First-principles data

Sc2O3 (space group R-3c), interstitial Ag
functional: the study of a defect (r2SCAN, against HSE06's band edges)
mid-gap defect formation energy in the most favourable chemical-potential limit: 4.39 eV
mid-gap formation enthalpy ΔH<sub>f</sub> of the Ag interstitial (Δμ_Ag = 0 relative to the element): 4.39 eV

Zn<sub>2</sub>Sn<sub>2</sub>Sb<sub>3</sub>As (space group C2), Ge<sub>Sb</sub> defect
functional: the study of a defect (r2SCAN+rVV10, against HSE06's band edges)
mid-gap defect formation energy in the most favourable chemical-potential limit: 0.32 eV
defect formation energy E<sub>f</sub> (most stable site, E<sub>F</sub> at mid-gap, growth conditions favoring the defect): 0.32 eV

CuGaTeSe (space group I2<sub>1</sub>2<sub>1</sub>2<sub>1</sub>), Co<sub>Ga</sub> defect
functional: the study of a defect (r2SCAN+rVV10, against HSE06's band edges)
mid-gap defect formation energy in the most favourable chemical-potential limit: 0.23 eV

LaAl<sub>3</sub>O<sub>6</sub> (space group C2/c), F<sub>i</sub> defect
functional: the study of a defect (r2SCAN, against HSE06's band edges)
mid-gap defect formation energy in the most favourable chemical-potential limit: 0.31 eV
formation energy of the interstitial with the Fermi level at midgap, referenced to the pure element: -2.98 eV

tetragonal barium titanium oxide, Ga<sub>Ti</sub> defect
functional: the study of a defect (r2SCAN, against HSE06's band edges, with one trapped carrier's self-interaction removed)
mid-gap defect formation energy in the most favourable chemical-potential limit: 0.12 eV
defect formation energy E<sub>f</sub> (most stable site, E<sub>F</sub> at mid-gap, growth conditions favoring the defect): 0.12 eV

zinc telluride (ZnTe) (space group P6<sub>4</sub>22), P<sub>Te</sub> defect
functional: the study of a defect (r2SCAN+rVV10, against HSE06's band edges)
mid-gap defect formation energy in the most favourable chemical-potential limit: 0.27 eV

Cu<sub>2</sub>CdGeSe<sub>2</sub>S<sub>2</sub> (space group C2), P<sub>S</sub> defect
functional: the study of a defect (r2SCAN, against HSE06's band edges)
mid-gap defect formation energy in the most favourable chemical-potential limit: 0.91 eV

BaBi<sub>2</sub>O<sub>6</sub> (space group P-31m), Zn<sub>i</sub> defect
functional: the study of a defect (r2SCAN, against HSE06's band edges)
mid-gap defect formation energy in the most favourable chemical-potential limit: -0.51 eV
formation energy of the interstitial with the Fermi level at midgap, referenced to the pure element: -3.63 eV

TbCuW<sub>2</sub>O<sub>8</sub> (space group P-1), P<sub>i</sub> defect
functional: the study of a defect (r2SCAN, against HSE06's band edges)
mid-gap defect formation energy in the most favourable chemical-potential limit: 7.05 eV
formation energy of the interstitial with the Fermi level at midgap, referenced to the pure element: 1.59 eV

Cu<sub>6</sub>Zn<sub>3</sub>Sn<sub>3</sub>Se<sub>4</sub>S<sub>8</sub> (space group Cm), Ag<sub>Cu</sub> defect
functional: the study of a defect (r2SCAN, against HSE06's band edges)
mid-gap defect formation energy in the most favourable chemical-potential limit: 0.25 eV

Cu3Ga3Te4Se2 (space group C2), Ni on Cu's site
functional: the study of a defect (r2SCAN+rVV10, against HSE06's band edges)
mid-gap defect formation energy in the most favourable chemical-potential limit: 0.60 eV

La<sub>3</sub>GaO<sub>6</sub> (space group Cmc2<sub>1</sub>), Na<sub>i</sub> defect
functional: the study of a defect (r2SCAN, against HSE06's band edges)
mid-gap defect formation energy in the most favourable chemical-potential limit: 0.76 eV
formation energy of the interstitial with the Fermi level at midgap, referenced to the pure element: 0.23 eV

BiSbTe<sub>3</sub> (space group R3m), S<sub>i</sub> defect
functional: the study of a defect (r2SCAN+rVV10, against HSE06's band edges)
mid-gap defect formation energy in the most favourable chemical-potential limit: 1.21 eV
formation energy of the interstitial with the Fermi level at midgap, referenced to the pure element: 0.85 eV

delafossite copper(I) aluminate (space group R-3m), Na<sub>i</sub> defect
functional: the study of a defect (r2SCAN, against HSE06's band edges)
mid-gap defect formation energy in the most favourable chemical-potential limit: 3.74 eV
formation energy of the interstitial with the Fermi level at midgap, referenced to the pure element: 1.64 eV

MgZn2Se3 (space group Cc), Sb on Se's site
functional: the study of a defect (r2SCAN, against HSE06's band edges, with one trapped carrier's self-interaction removed)
mid-gap defect formation energy in the most favourable chemical-potential limit: 1.29 eV

Cd2SnSiP4 (space group I-4), Bi on Sn's site
functional: the study of a defect (r2SCAN, against HSE06's band edges)
mid-gap defect formation energy in the most favourable chemical-potential limit: 1.51 eV
defect formation energy E<sub>f</sub> (most stable site, E<sub>F</sub> at mid-gap, growth conditions favoring the defect): 1.51 eV

scheelite scandium orthovanadate, Zr<sub>V</sub> defect
functional: the study of a defect (r2SCAN, against HSE06's band edges)
mid-gap defect formation energy in the most favourable chemical-potential limit: 1.28 eV

PZT 40/60 (Pb<sub>5</sub>Zr<sub>2</sub>Ti<sub>3</sub>O<sub>15</sub>) (space group Pmm2), Li<sub>i</sub> defect
functional: the study of a defect (r2SCAN, against HSE06's band edges, with one trapped carrier's self-interaction removed)
mid-gap defect formation energy in the most favourable chemical-potential limit: 0.63 eV
formation energy of the interstitial with the Fermi level at midgap, referenced to the pure element: -1.63 eV

4H-carborundum, Ru<sub>Si</sub> defect
functional: the study of a defect (r2SCAN, against HSE06's band edges)
mid-gap defect formation energy in the most favourable chemical-potential limit: 4.20 eV
defect formation energy E<sub>f</sub> (most stable site, E<sub>F</sub> at mid-gap, growth conditions favoring the defect): 4.20 eV

Mg<sub>7</sub>Al<sub>22</sub>O<sub>40</sub> (space group Cm), F<sub>i</sub> defect
functional: the study of a defect (r2SCAN, against HSE06's band edges, with one trapped carrier's self-interaction removed)
mid-gap defect formation energy in the most favourable chemical-potential limit: 1.83 eV
formation energy of the interstitial with the Fermi level at midgap, referenced to the pure element: -1.35 eV

zinc orthosilicate phase IV, Ni<sub>Si</sub> defect
functional: the study of a defect (r2SCAN, against HSE06's band edges)
mid-gap defect formation energy in the most favourable chemical-potential limit: 2.55 eV

pyrochlore yttrium digermanate (space group Fd-3m), Mg<sub>Y</sub> defect
functional: the study of a defect (r2SCAN, against HSE06's band edges, with one trapped carrier's self-interaction removed)
mid-gap defect formation energy in the most favourable chemical-potential limit: 0.15 eV

La<sub>3</sub>Ga<sub>5</sub>ZrO<sub>14</sub> (space group P321), Cu<sub>i</sub> defect
functional: the study of a defect (r2SCAN, against HSE06's band edges)
mid-gap defect formation energy in the most favourable chemical-potential limit: 1.69 eV
mid-gap formation enthalpy ΔH<sub>f</sub> of the Cu interstitial (Δμ_Cu = 0 relative to the element): 1.69 eV

BaSrO<sub>2</sub> (space group R-3m), Co<sub>i</sub> defect
functional: the study of a defect (r2SCAN, against HSE06's band edges)
mid-gap defect formation energy in the most favourable chemical-potential limit: 1.90 eV
formation energy of the interstitial with the Fermi level at midgap, referenced to the pure element: 1.90 eV

stannite-type Cu<sub>2</sub>HgSnSe<sub>4</sub>, O<sub>i</sub> defect
functional: the study of a defect (r2SCAN, against HSE06's band edges)
mid-gap defect formation energy in the most favourable chemical-potential limit: 2.40 eV
formation energy of the interstitial with the Fermi level at midgap, referenced to the pure element: -0.13 eV

Sr<sub>2</sub>AuP (space group P2<sub>1</sub>/m), W<sub>P</sub> defect
functional: the study of a defect (r2SCAN+rVV10, against HSE06's band edges)
mid-gap defect formation energy in the most favourable chemical-potential limit: 5.26 eV

ScSe<sub>2</sub> (space group C2/m), H<sub>i</sub> defect
functional: the study of a defect (r2SCAN, against HSE06's band edges)
mid-gap defect formation energy in the most favourable chemical-potential limit: 1.29 eV

Cu2HgIn2S5 (space group Cm), V on Cu's site
functional: the study of a defect (r2SCAN, against HSE06's band edges)
mid-gap defect formation energy in the most favourable chemical-potential limit: 1.58 eV

germanium(II) oxide (GeO) (space group P2<sub>1</sub>2<sub>1</sub>2<sub>1</sub>), F<sub>i</sub> defect
functional: the study of a defect (r2SCAN, against HSE06's band edges)
mid-gap defect formation energy in the most favourable chemical-potential limit: 0.93 eV
formation energy of the interstitial with the Fermi level at midgap, referenced to the pure element: -2.35 eV

Mg<sub>2</sub>ZnS<sub>3</sub> (space group Cc), N<sub>S</sub> defect
functional: the study of a defect (r2SCAN, against HSE06's band edges)
mid-gap defect formation energy in the most favourable chemical-potential limit: 1.77 eV

AgIn<sub>3</sub>As<sub>2</sub>Te<sub>2</sub> (space group P-4m2), O<sub>i</sub> defect
functional: the study of a defect (r2SCAN+rVV10, against HSE06's band edges)
mid-gap defect formation energy in the most favourable chemical-potential limit: 1.75 eV
formation energy of the interstitial with the Fermi level at midgap, referenced to the pure element: -0.95 eV

La2Be2GeO7 (space group P-421m), interstitial F
functional: the study of a defect (r2SCAN, against HSE06's band edges)
mid-gap defect formation energy in the most favourable chemical-potential limit: 0.83 eV
formation energy of the interstitial with the Fermi level at midgap, referenced to the pure element: -2.46 eV